DFT results

Crystal & Case & Functional & Remark & s-electron gain inside the atomic sphere vs. the same atom with no defect \\
\hline
InGaZnO₄ (amorphous, low density, 5.24 g/cm³) & Ga atom (with a share of the trapped electrons; neighbours O at 1.84, 1.91 and 1.91 Å; nearest metal In at 2.67 Å; 1.42 Å from the defect) at an O vacancy (charge 0; the missing O was bonded to 1 In, 1 Ga and 1 Zn; nearest metals In at 1.4 Å, Ga at 1.4 Å, Zn at 2.6 Å, Zn at 3.4 Å and Zn at 3.5 Å) & r2SCAN & a learned potential made the glass & 0.07 \\